* tetragonal Cu2ZnTiS4 (I-4): optB88-vdW calculated direct band gap 1.106 eV
* triclinic C9H5N (P-1), P = 1 GPa: DSH (remark: doubtful: the k-mesh, or the interpolation on it, may be too coarse) calculated direct band gap 4.788 eV
* tetragonal Rb2TiWN4 (I-4), keeping the K2TiWN4 lattice: HSE calculated direct band gap 3.047 eV, elastic stiffness coefficient c11 148.8 GPa, elastic stiffness coefficient c12 48.14 GPa, elastic stiffness coefficient c13 61.75 GPa, elastic stiffness coefficient c33 99.70 GPa, elastic stiffness coefficient c44 -31.96 GPa
* trigonal KNiO6I (P312): LC-ωPBE calculated direct band gap 8.558 eV
* tetragonal ordered Al0.2Sc0.8N (I4/m): rSCAN calculated direct band gap 1.560 eV
* Ga3Al3P4As2 (P3m1): HSE calculated direct band gap 2.367 eV, isotropic shear modulus μ (Hill approximation) 50.99 GPa, VRH Young's modulus 127.1 GPa, elastic stiffness coefficient c11 160.4 GPa, elastic stiffness coefficient c12 49.88 GPa, elastic stiffness coefficient c13 40.25 GPa
* tetragonal ordered MgTiIrIn0.5Al0.5 (P-4m2), (001) in-plane biaxial strain of +0.5%: GW (G0W0 from PBEsol) calculated direct band gap 1.342 eV, median optical excitation energy 2.945 eV
* triclinic C3H6Cl6Si3 (P-1), P = 2 GPa: HSE06+D3(BJ) calculated direct band gap 6.636 eV, harmonic average of the effective mass of holes over crystal directions 2.673 m_0